Within DFT (PBEsol), Mg2ScTaO6 in R3, #146 is found to have a hole effective mass (harmonic mean over directions) of 2.102 m₀, a G_VRH of 88.41 GPa, a Hill-averaged Young's modulus of 225.6 GPa, a stiffness matrix element C11 of 299.8 GPa and a stiffness matrix element C12 of 124.8 GPa.

Within M11-L, HgZn3Se3Te in R3m, #160 is found to have a hole effective mass (harmonic mean over directions) of 0.342 m₀.

ZnAlPTe in R3m was studied in DFT (LDA), where its hole effective mass (harmonic mean over directions) equals 0.248 m₀.

MgPSe2Br in C2/m, #12 was studied in DFT (r2SCAN) (remark: doubtful), where its hole effective mass (harmonic mean over directions) equals 0.895 m₀.

Within r2SCAN+rVV10, Al6As5Sb in P-4m2, #115 (remark: doubtful) is found to have a hole effective mass (harmonic mean over directions) of 0.299 m₀.

Within TPSS, Sr3CaCl8 in Pm-3m is found to have a hole effective mass (harmonic mean over directions) of 1.063 m₀.

Within DFT (r2SCAN), LiIrS2 in P-3m1 is found to have a hole effective mass (harmonic mean over directions) of 0.774 m₀.

Within rVV10, Tl3InH4S4 in P1 is found to have a hole effective mass (harmonic mean over directions) of 1.528 m₀ and a highest Γ-point phonon frequency of the simulation cell of 4254 1/cm.